Crystal; Symmetry; Functional; Calculated direct band gap [eV]
Tl2SnCl6; Fm-3m; HSE06@PBE; 3.732